Simulation summary

* cubic NbC (Fm-3m), N at a vacancy trap on the Nb sublattice, 5-fold Nb-coordinated N, matrix C moved away from the lattice positions, vacancy E_f included, relative to N in N₂(g) and removed Nb in its elemental phase: RPBE on rescaled r2SCAN geometries (remark: not checked against measurements; the defect's cell may have distorted, which slightly raises its energy) solution energy E_sol excluding zero-point energy 4.66 eV, E_sol incl. r2SCAN ZPE 4.67 eV
* amorphous silicon nitride with excess silicon and 13 at.% incorporated H (SiN:H, simulated as Si₅₂N₅₆H₁₆), one Ar atom, lowest-energy site in one cell, centered 2.22 Å from the nearest atom of the pristine glass, shortest contact Ar–H 2.39 Å: r2SCAN on r2SCAN+rVV10 geometries (remark: not checked against measurements; the glass is a bond-switching model) solution energy (relative to the free gas, negative if bound) 0.41 eV
* interstitial Pt in amorphous TaN, atom relaxed after insertion at the largest voids, unweighted mean over sites: r2SCAN (remark: not checked against measurements; a learned potential made the glass; an estimate, as the glass settled further at some sites) incorporation energy with respect to bulk Pt 0.65 eV
* tetragonal NbAl₃ (I4/mmm), W_Al, most favorable crystallographically distinct site: optB86b-vdW on r2SCAN geometries (remark: not checked against measurements) W impurity formation energy, referenced to bulk W and bulk Al 2.28 eV
* an extra Be atom in amorphous Ru50Ta50, relaxed from the largest voids, mean over sites: RPBE on r2SCAN geometries (remark: not checked against measurements; a learned potential made the glass) incorporation energy with respect to bulk Be -0.53 eV, E_sol at the saddle point of the easiest hop, referenced to bulk Be 0.64 eV
* an extra Sb atom in amorphous Ti47N33O20, relaxed from the largest voids, mean over sites: r2SCAN (remark: not checked against measurements; a learned potential made the glass; the glass settled further at some sites) incorporation energy with respect to bulk Sb 0.56 eV
* Zr₂Al₂O₇ with an amorphous structure, one Ar atom, lowest-energy site in one cell, centered 2.23 Å from the nearest atom of the pristine glass, shortest contact Ar–O 2.58 Å: PBE0-D3(BJ) on r2SCAN+rVV10 geometries (remark: not checked against measurements; a learned potential made the glass; bonds of the glass change) solution energy (relative to the free gas, negative if bound) 1.32 eV
* extra W atom in organosilicate glass (SiCOH) with CH₂ as a quarter of its bridges, q = +2, midgap Fermi level, mean over the most stable site in each supercell: r2SCAN (remark: not checked against measurements; the glass is a bond-switching model) incorporation energy with respect to bulk W 7.74 eV, solution energy relative to a free W atom -0.19 eV
* hexagonal Ti₂AlN (P6₃/mmc), Ir_Ti: optB86b-vdW on r2SCAN geometries (remark: not checked against measurements) Ir impurity formation energy, referenced to bulk Ir and bulk Ti 2.45 eV
* interstitial Ir in amorphous MgAl₂O₄, q = +3, midgap Fermi level, mean over the most stable site in each supercell: DD-PBE0 on r2SCAN geometries (remark: not checked against measurements; a learned potential made the glass) solution energy relative to a free Ir atom -1.88 eV
* Ti5Si3 (P63/mcm), N trapped at a vacancy of Si, N next to 4 Ti, including the vacancy's formation, N taken from NH3 with release of H2, removed Si referred to the pure element: r2SCAN (remark: not checked against measurements; a site further from the vacancy may bind it more) solution energy E_sol excluding zero-point energy 2.12 eV, ZPE-corrected solution energy 1.65 eV
* single Sc impurity atom in fluorosilicate glass (FSG) (SiOF) with 7% F, charge state 0, averaged over the lowest-energy site in each cell: r2SCAN+rVV10 on r2SCAN geometries (remark: not checked against measurements; the glass is a bond-switching model) incorporation energy with respect to bulk Sc 0.73 eV, solution energy relative to a free Sc atom -3.47 eV
* hexagonal TaN (P-6m2), Mnᵢ: PBEsol on r2SCAN geometries (remark: not checked against measurements) heat of solution of Mn from bulk manganese 7.56 eV
* orthorhombic TiSi (Pnma), Sbᵢ: RPBE on r2SCAN geometries (remark: not checked against measurements; it pushes an atom of Si off its site) heat of solution of Sb from bulk antimony 5.59 eV
* TaSi2 (P6222), Nb on Si's site, rich limits set by the pure elements or spontaneous vacancies, ignoring other compounds: RPBE on r2SCAN geometries (remark: not checked against measurements) heat of solution of bulk niobium at the Ta-rich limit 1.25 eV, heat of solution of bulk niobium at the Si-rich limit 1.92 eV
* hexagonal ZrB₂ (P6/mmm), Au_Zr, rich limits from the elemental reference phases or the onset of spontaneous vacancy formation, neglecting secondary compound phases: RPBE on r2SCAN geometries (remark: not checked against measurements; may not be converged with the cell's size) heat of solution of bulk gold at the Zr-rich limit 6.37 eV, heat of solution of bulk gold at the B-rich limit 3.38 eV
* orthorhombic IrSi (Pnma), Ge_Si, rich limits from the elemental reference phases or the onset of spontaneous vacancy formation, neglecting secondary compound phases: r2SCAN (remark: not checked against measurements) heat of solution of bulk germanium at the Ir-rich limit -0.66 eV, heat of solution of bulk germanium at the Si-rich limit 0.80 eV
* cubic ZrN (Fm-3m), Gaᵢ: RPBE on r2SCAN geometries (remark: not checked against measurements; it pushes an atom of N off its site) heat of solution of Ga from bulk gallium 7.91 eV
* cubic Ni₃Si (Pm-3m), Li_Ni, rich limits from the elemental reference phases or the onset of spontaneous vacancy formation, neglecting secondary compound phases: r2SCAN (remark: not checked against measurements) heat of solution of bulk lithium at the Ni-rich limit 0.35 eV, heat of solution of bulk lithium at the Si-rich limit -0.23 eV
* HfC (Fm-3m), Ga on Hf's site: r2SCAN (remark: not checked against measurements) Ga impurity formation energy, referenced to bulk Ga and bulk Hf 6.04 eV
* interstitial Ag in a-SiN:H with 20 at.% H, charge state 0, averaged over the lowest-energy site in each cell: r2SCAN+rVV10 on r2SCAN geometries (remark: not checked against measurements; the glass is a bond-switching model; the glass settled further in some cells) incorporation energy with respect to bulk Ag 2.03 eV, solution energy relative to a free Ag atom -1.14 eV
* tetragonal TiAl₃ (I4/mmm), Rh_Al, most favorable crystallographically distinct site: RPBE on r2SCAN geometries (remark: not checked against measurements) Rh impurity formation energy, referenced to bulk Rh and bulk Al -0.29 eV
* interstitial Ti in amorphous Ru₄₆W₂₈N₂₆, atom relaxed after insertion at the largest voids, unweighted mean over sites: PBEsol on r2SCAN geometries (remark: not checked against measurements; a learned potential made the glass; the glass settled further at some sites) incorporation energy with respect to bulk Ti -1.84 eV
* hexagonal TaB₂ (P6/mmm), Bi_Ta: r2SCAN (remark: not checked against measurements; the ideal crystal is unstable in this method) Bi impurity formation energy, referenced to bulk Bi and bulk Ta 8.94 eV